We ran r2SCAN on Si5C3Ge2 (space group I-4m2) and found that its density of states within about 0.2 eV of the Fermi level is 0.192 states/eV per atom.

When In2GaSe2S2 (space group P3m1) is calculated with PBE+D3(BJ), the density of states within about 0.2 eV of the Fermi level is 0.441 states/eV per atom.